## Ag in place of one Si atom 3.2 Å below the Si-terminated Mo3Si(110) surface
RPBE on rescaled rev-vdW-DF2 geometries results
remark: the same calculation in rev-vdW-DF2 missed its lab check on pure metals
energy to replace one silicon atom with silver using the elemental solids as reservoirs: 2.64 eV

## Ir(111) with one top-layer Ir atom replaced by P
r2SCAN+rVV10 on rescaled rev-vdW-DF2 geometries results
remark: the same calculation in rev-vdW-DF2 missed its lab check on pure metals
E<sub>subst</sub> for P replacing Ir, with μ(P) = E(PH<sub>3</sub>, gas) − (3/2)E(H<sub>2</sub>, gas) and μ(Ir) = E(solid Ir) per atom: -0.38 eV
impurity segregation energy, E(this site) − E(same site type 4.4 Å deep): -1.65 eV